DFT results

Compound  Space group  Method  Mean linear thermal expansion at 300 K by r2SCAN [10⁻⁶/K]  Mean Grüneisen parameter at 300 K by r2SCAN  Thermal pressure coefficient at 300 K by r2SCAN [MPa/K]  experimental value
cubic FLi  Fm-3m  r2SCAN+rVV10, quasi-harmonic to first order  32.1  1.70  7.04  linear thermal expansion coefficient 34.4 10⁻⁶/K (cubic), Grüneisen parameter 1.603 (rock salt, single crystal, 298 K, from expansion, bulk modulus and heat capacity)